RbMnZnAs₂ (space group No. 119), transition: Curie / r²SCAN disordered spins / MFA Curie temperature from disordered spin configurations 1110 K
Zr3Fe5Al (space group P63/mcm), transition: Curie / r²SCAN disordered spins / MFA Curie temperature from disordered spin configurations 2032 K
MnCo₅Pt₄ (space group No. 5), transition: Curie / r²SCAN disordered spins / MFA Curie temperature from disordered spin configurations 1435 K